First-principles data

| Compound | Symmetry | Functional | Remark | Result |
|---|---|---|---|---|
| ZnSnP14 | Pnma | r²SCAN + SOC | The undoped crystal's own electrons and holes change the coefficient by 10 μV/K or more up to 10¹⁸ per cm³ at 900 K, and the second set's often at heavier doping and lower temperature too. Those values hang on the gap, and on giving electrons and holes the same relaxation time. r2SCAN usually makes a gap too narrow. In the DFT code and without spin-orbit coupling, HSE06 gives these bands a gap of 1.88 eV | electrical conductivity per relaxation time σ/τ of the undoped material at 600 K 1.1e-05 ×10¹⁸ per Ω m s |
| Ag$_2$HgSnSe$_2$S$_2$ | Fmm2, no. 42 | HSE06 + SOC | - | σ$_a$/τ (undoped, 300 K) 1.4e-05 ×10¹⁸ per Ω m s; σ$_a$/τ (undoped, 600 K) 0.013 ×10¹⁸ per Ω m s; σ$_a$/τ (undoped, 900 K) 0.17 ×10¹⁸ per Ω m s; σ$_b$/τ (undoped, 300 K) 1e-05 ×10¹⁸ per Ω m s; σ$_b$/τ (undoped, 600 K) 0.010 ×10¹⁸ per Ω m s; σ$_b$/τ (undoped, 900 K) 0.14 ×10¹⁸ per Ω m s |
| Al$_2$CO | R$\bar{3}$m, no. 166 | r²SCAN + SOC | The undoped crystal's own electrons and holes change the coefficient by 10 μV/K or more up to 10¹⁸ per cm³ at 900 K, and the second set's often at heavier doping and lower temperature too. Those values hang on the gap, and on giving electrons and holes the same relaxation time. r2SCAN usually makes a gap too narrow. HSE06 gives these bands a gap of 1.76 eV | σ$_a$/τ (undoped, 600 K) 5.5e-05 ×10¹⁸ per Ω m s; undoped electrical conductivity over relaxation time along the c axis at 600 K 6.2e-05 ×10¹⁸ per Ω m s |
| Cd5TeSe4 | P3m1 | HSE06 + SOC | - | undoped electrical conductivity over relaxation time along the c axis at 300 K 8.3e-06 ×10¹⁸ per Ω m s; undoped electrical conductivity over relaxation time along the c axis at 600 K 0.0051 ×10¹⁸ per Ω m s; undoped electrical conductivity over relaxation time along the c axis at 900 K 0.049 ×10¹⁸ per Ω m s |
| Al$_5$P$_3$S$_3$ | Pmm2, no. 25 | r²SCAN + SOC | - | σ$_a$/τ (undoped, 900 K) 8e-05 ×10¹⁸ per Ω m s; σ$_b$/τ (undoped, 900 K) 2.3e-05 ×10¹⁸ per Ω m s; undoped electrical conductivity over relaxation time along the c axis at 900 K 3.7e-05 ×10¹⁸ per Ω m s |
| Ti7Sn3O20 | Cmmm | r²SCAN + SOC | - | σ$_a$/τ (undoped, 900 K) 1.2e-05 ×10¹⁸ per Ω m s; σ$_b$/τ (undoped, 900 K) 8.4e-06 ×10¹⁸ per Ω m s; undoped electrical conductivity over relaxation time along the c axis at 900 K 1.2e-05 ×10¹⁸ per Ω m s |
| Tl$_2$ZrS$_3$ | P2$_1$/m, no. 11 | HSE06 + SOC | - | conductivity-to-relaxation-time ratio (undoped, most conductive direction, 600 K) 3.3e-05 ×10¹⁸ per Ω m s; undoped electrical conductivity over relaxation time along the second principal axis at 600 K 2e-05 ×10¹⁸ per Ω m s; smallest eigenvalue of the σ/τ tensor at zero doping and 600 K 8.8e-06 ×10¹⁸ per Ω m s |
| 21H-SiC | P3m1, no. 156 | r²SCAN + SOC | - | electrical conductivity per relaxation time σ/τ of the undoped material at 900 K 3.5e-05 ×10¹⁸ per Ω m s |
| HgZn$_3$O$_4$ | Pmn2$_1$, no. 31 | HSE06 + SOC | - | electrical conductivity per relaxation time σ/τ of the undoped material at 600 K 4.2e-05 ×10¹⁸ per Ω m s |
| Cu$_2$O$_3$ | Fdd2, no. 43 | HSE06 + SOC | - | σ$_a$/τ (undoped, 900 K) 0.0025 ×10¹⁸ per Ω m s; σ$_b$/τ (undoped, 900 K) 0.0013 ×10¹⁸ per Ω m s; undoped electrical conductivity over relaxation time along the c axis at 900 K 0.0022 ×10¹⁸ per Ω m s |
| BiPdSbO$_6$ | P$\bar{3}$1c, no. 163 | r²SCAN + SOC | The undoped crystal's own electrons and holes change the coefficient by 10 μV/K or more up to 10¹⁸ per cm³ at 900 K, and the second set's often at heavier doping and lower temperature too. Those values hang on the gap, and on giving electrons and holes the same relaxation time. r2SCAN usually makes a gap too narrow. HSE06 gives these bands a gap of 2.10 eV | σ$_a$/τ (undoped, 600 K) 2.3e-05 ×10¹⁸ per Ω m s; undoped electrical conductivity over relaxation time along the c axis at 600 K 4.8e-05 ×10¹⁸ per Ω m s |
| Sc$_2$O$_2$Se | P6$_3$/mmc, no. 194 | r²SCAN + SOC | - | σ$_a$/τ (undoped, 600 K) 1.6e-05 ×10¹⁸ per Ω m s; undoped electrical conductivity over relaxation time along the c axis at 600 K 4.7e-06 ×10¹⁸ per Ω m s |
| VFe$_4$AlSi$_2$ | R$\bar{3}$m, no. 166 | HSE06 + SOC | - | σ$_a$/τ (undoped, 900 K) 0.0049 ×10¹⁸ per Ω m s; undoped electrical conductivity over relaxation time along the c axis at 900 K 0.00074 ×10¹⁸ per Ω m s |
| K$_4$ZnP$_2$ | R$\bar{3}$m, no. 166 | HSE06 + SOC | - | σ$_a$/τ (undoped, 900 K) 0.00046 ×10¹⁸ per Ω m s; undoped electrical conductivity over relaxation time along the c axis at 900 K 0.00048 ×10¹⁸ per Ω m s |
| MgCd$_4$S$_5$ | R3m, no. 160 | r²SCAN + SOC | - | electrical conductivity per relaxation time σ/τ of the undoped material at 900 K 7.2e-05 ×10¹⁸ per Ω m s |
| MoSeS | P-3m1 | HSE06 + SOC | - | electrical conductivity per relaxation time σ/τ of the undoped material at 600 K 4.4e-05 ×10¹⁸ per Ω m s |
| TiMo2Se4S2 | P3m1 | HSE06 + SOC | - | undoped electrical conductivity over relaxation time along the c axis at 300 K 0.40 ×10¹⁸ per Ω m s; undoped electrical conductivity over relaxation time along the c axis at 600 K 0.49 ×10¹⁸ per Ω m s; undoped electrical conductivity over relaxation time along the c axis at 900 K 0.60 ×10¹⁸ per Ω m s |
| CaAuP | P6$_3$/mmc, no. 194 | HSE06 + SOC | - | electrical conductivity per relaxation time σ/τ of the undoped material at 300 K 4.3 ×10¹⁸ per Ω m s; electrical conductivity per relaxation time σ/τ of the undoped material at 600 K 7.2 ×10¹⁸ per Ω m s; electrical conductivity per relaxation time σ/τ of the undoped material at 900 K 12 ×10¹⁸ per Ω m s |
| grumiplucite (Bi$_2$HgS$_4$) | - | HSE06 + SOC | - | electrical conductivity per relaxation time σ/τ of the undoped material at 600 K 7.7e-06 ×10¹⁸ per Ω m s |
| SC16 GaAs | Pa-3 | HSE06 + SOC | - | electrical conductivity per relaxation time σ/τ of the undoped material at 300 K 0.41 ×10¹⁸ per Ω m s; electrical conductivity per relaxation time σ/τ of the undoped material at 600 K 1.0 ×10¹⁸ per Ω m s; electrical conductivity per relaxation time σ/τ of the undoped material at 900 K 1.9 ×10¹⁸ per Ω m s |
| Fe(C$_4$H$_4$N$_8$)(SCN)$_2$·2H$_2$O | P$\bar{1}$, no. 2 | r²SCAN + SOC | The undoped crystal's own electrons and holes change the coefficient by 10 μV/K or more up to 10¹⁹ per cm³ at 600 K and up to 10²⁰ at 900 K, and the second set's often at heavier doping and lower temperature too. Those values hang on the gap, and on giving electrons and holes the same relaxation time. r2SCAN usually makes a gap too narrow; The holes are so heavy that they may hop rather than move in bands, which the calculation assumes | smallest eigenvalue of the σ/τ tensor at zero doping and 300 K 4.4e-06 ×10¹⁸ per Ω m s |
| Bi$_3$InTe$_6$ | R3m, no. 160 | r²SCAN + SOC | The undoped crystal's own electrons and holes change the coefficient by 10 μV/K or more up to 10¹⁹ per cm³ at 300 K, up to 10²⁰ at 600 K and up to 10²⁰ at 900 K, and the second set's often at heavier doping and lower temperature too. Those values, of which some even have their sign reversed, hang on the gap, and on giving electrons and holes the same relaxation time. r2SCAN usually makes a gap too narrow. HSE06 gives these bands a gap of 0.03 eV | undoped electrical conductivity over relaxation time along the c axis at 900 K 1.3 ×10¹⁸ per Ω m s |
| SrBiS2F | P4/nmm | r²SCAN + SOC | The undoped crystal's own electrons and holes change the coefficient by 10 μV/K or more up to 10¹⁸ per cm³ at 600 K and up to 10¹⁹ at 900 K, and the second set's often at heavier doping and lower temperature too. Those values, of which some even have their sign reversed, hang on the gap, and on giving electrons and holes the same relaxation time. r2SCAN usually makes a gap too narrow. HSE06 gives these bands a gap of 0.70 eV | undoped electrical conductivity over relaxation time along the c axis at 300 K 8.2e-07 ×10¹⁸ per Ω m s; undoped electrical conductivity over relaxation time along the c axis at 600 K 0.00015 ×10¹⁸ per Ω m s |
| TlPbI3 | Cmcm | HSE06 + SOC | - | electrical conductivity per relaxation time σ/τ of the undoped material at 900 K 2.7e-05 ×10¹⁸ per Ω m s |